First-principles data

Ru, (111)-oriented film, about 11 Å thick by DFT (PBE) => theoretical band gap 0.00 eV
ordered Hf0.5Ti0.5Si2 (space group No. 38), (010) surface, 5.4 Å film by DFT (PBE) => work function 4.49 eV
2H-GaS, nanosheet, 1 layer by r2SCAN+D3(BJ) => electron affinity 3.63 eV
TiSiC2 (space group No. 156) by DFT (PBE) => lattice constant a 3.249 Å, lattice constant c 5.158 Å
NiCoGe2Si2 (space group No. 166), (11-20) surface, 3.9 Å film by DFT (PBE) (remark: doubtful: it includes the strain energy of another functional's geometry) => surface energy 1.13 J/m²
face-centered cubic Pt, substitutional cobalt dopant, 1 in 27 by DFT (PBEsol) => lattice constant a 3.905 Å, mean distance from the doped site to its 12 nearest neighbours 2.724 Å, change in volume per atom -0.843 %
Mo2S3Te (space group Cm) by DFT (LDA) => mean electron effective mass 0.70 electron masses
AlCuTi2 (space group No. 123) by DFT (PBEsol) => density of states within about 0.4 eV of the Fermi level 1.068 states/eV per atom, largest spin moment on one atom 0.000 μB
ordered Ge0.5Si2.5N4 (space group No. 82), neutral silicon vacancy (site 1 of 2), 28-atom cell by DFT (r2SCAN) => net spin moment of the cell 4 μB, largest spin moment on one atom 0.543 μB
AlY3N4 (space group No. 215), neutral aluminum vacancy, 32-atom cell by DFT (PBE) (remark: doubtful: the moment doesn't fit the electron count, so bands are partly filled on this k-mesh) => net spin moment of the cell 1.11 μB, largest spin moment on one atom 0.085 μB
BiSb3Te6, neutral Sb-on-Te antisite (site 2 of 6) in a sheet, 20-atom cell by BLYP (remark: doubtful) => work function 4.73 eV
Pd2Ni5 (space group C2/m), (100) surface, 4.2 Å film by revPBE => work function 4.45 eV
Mo3Fe (space group No. 225) by SevenNet-0 (machine-learned potential) => formation energy 0.14 eV per atom
Li6Cl5Br (space group No. 10), substitutional fluorine impurity at the chlorine site (site 2 of 3), 1 in 10 by HSE06@PBE => theoretical widest gap near the Fermi level 5.961 eV, theoretical gap between filled and empty levels 5.961 eV
β-Ge3N4, (0001) surface, 4.6 Å film by PET-OMat-S (machine-learned potential) => surface energy 2.00 J/m²
Sn2GeSi2CN8 (space group Pm) by DFT (PBE) => volume 12.1 Å³ per atom
Sn3TiS8 (space group No. 166) by DFT (PBEsol) => volume 22.3 Å³ per atom
β-CrPO4, substitutional tin impurity at the phosphorus site, 16.7% Sn by DFT (r2SCAN) (remark: not the ground state) => lattice constant a 5.273 Å, lattice constant b 7.861 Å, lattice constant c 6.133 Å, mean distance from the doped site to its 4 nearest neighbours 1.919 Å, change in volume per atom 2.919 %
CdNa2Cl4 (space group No. 55) by BLYP => volume 26.1 Å³ per atom
In4Se3S (space group Pmn21), sheet, 1 layer by RPBE+D3 => mean electron effective mass 0.21 electron masses
rock-salt ScS, (001) surface, 10.3 Å film by DFT (PBEsol) => density of states within about 0.2 eV of the Fermi level 0.631 states/eV per atom
ordered W0.5Mo0.5Si2 (space group No. 12), (100) surface, 7.8 Å film by DFT (PBE) => density of states within about 0.2 eV of the Fermi level 0.479 states/eV per atom
K2HgO2 (space group I4/mmm), (100) surface, 3.9 Å film by revPBE+D3(BJ) (remark: doubtful: it includes the strain energy of another functional's geometry) => surface energy 0.49 J/m²
CdHgS2 (space group R3m), As substituting for S (next to 1 Cd and 3 Hg), 1 in 14 by DFT (PBE) => substitution energy 1.51 eV
GeSi2 (space group No. 156), (11-20) surface, 3.9 Å film, hydrogen-capped by DFT (LDA) => ionization potential 5.20 eV
GaAlIn6N8 (space group No. 8) by DFT (PBEsol) (remark: doubtful: the gap is so narrow that the bands may be inverted) => mean electron effective mass 0.04 electron masses
PtZrHfS6, nanosheet by DFT (PBE) => mean distance to the nearest neighbour 2.468 Å, height between the outermost atoms 2.904 Å, lattice constant a 6.181 Å, mean distance from Pt to its 6 nearest neighbours 2.441 Å, mean distance from Zr to its 6 nearest neighbours 2.575 Å
AlGa4P2As3 (space group No. 160), (11-20) surface, 7.8 Å film by hybrid DFT (HSE06) => electron affinity 3.87 eV
CoCu3 (space group P4/mmm), (110) surface, 3.5 Å film by MACE-MPA-0 (machine-learned potential) => surface energy 1.60 J/m²
PtPd2Bi3 (space group R-3c), (11-20) surface, 11.2 Å film by DFT (PBE) (remark: doubtful) => density of states within about 0.2 eV of the Fermi level 0.688 states/eV per atom
ordered Ga0.5Al0.5N (space group No. 156), (11-20) surface, 9.5 Å film by DFT (LDA) (remark: doubtful: it includes the strain energy of another functional's geometry) => surface energy 2.22 J/m²
In2TeS (space group Pmn21), (100) surface, 6.4 Å film by DFT (PBE) => electron affinity 4.89 eV